First-principles data

At the DFT-r2SCAN level, tetragonal CuThSbO [P4/nmm, tetragonal] shows a near-Fermi-level density of states (DOS, window half-width ≈ 0.2 eV) of 0.046 states/eV per atom.
According to r2SCAN+D3(BJ), triclinic C11H6ClO3P [P-1, triclinic] (at 1.5 GPa) has a lowest zone-centre optic mode frequency (negative when imaginary) of 45.44 cm-1.
According to DFT-PBEsol, tetragonal ZnCdGeSe4 [I-4, tetragonal] (-4.5% biaxial strain in the (001) plane) (remark: doubtful) has a hole effective mass (harmonic mean over directions) of 0.538 m0.
At the DFT-r2SCAN level, SrMgAg2Ga2 [P-3m1] shows an a of 4.524 Å, a lattice constant c of 7.418 Å, a ρ of 5.899 g cm⁻³ and a ⟨d_NN⟩ of 2.801 Å.
According to DFT-HSE06, orthorhombic VMo3S8 [Cmcm, orthorhombic] has a calculated VBM–CBM gap of 0.0 eV.
At the r2SCAN+D3(BJ) level, C5H5ClIP [P21/m] shows a formation energy per atom of 0.0 eV per atom.
According to SCAN, hexagonal Ca3Sb2P [P-62m, hexagonal] (remark: doubtful) has a near-Fermi-level density of states (DOS, window half-width ≈ 0.4 eV) of 0.108 states/eV per atom.
According to sX-LDA, trigonal Ta2Sn2PtS10 [P-3m1, trigonal] has a calculated VBM–CBM gap of 0.0 eV.
At the DFT-PBEsol level, Y3TiO [Pm-3m] (on the lattice of Y3ZrO) shows a compression modulus of 66 GPa.
At the DFT-HSE06 level, orthorhombic Ag3Sr [Pnma, orthorhombic] shows a formation energy per atom of -0.2 eV per atom.
According to DFT-HSE06, Cu2CdGeSe2Te2 [C2] has an average volume per atom of 26 Å^3/atom.
At the rMGGAC level, trigonal CrZnRbF6 [P312, trigonal] shows a maximum atom-resolved spin moment of 2.865 Bohr magnetons.
According to WC, cubic Y2CaO4 [Fd-3m, cubic] has a calculated VBM–CBM gap of 4.2 eV.
According to PET-OMat-S (machine-learned potential), tetragonal Al2NiIr2CoHf2 [P-4m2, tetragonal] (remark: without LO-TO splitting) has a top zone-centre optical mode of 301 cm-1.
According to DFT-r2SCAN, tetragonal CuAuTa [P4/nmm, tetragonal] has a near-Fermi-level density of states (DOS, window half-width ≈ 0.2 eV) of 0.356 states/eV per atom.
According to r2SCAN+rVV10, NbCdI4 [C2/m] has a near-Fermi-level density of states (DOS, window half-width ≈ 0.2 eV) of 0.755 states/eV per atom.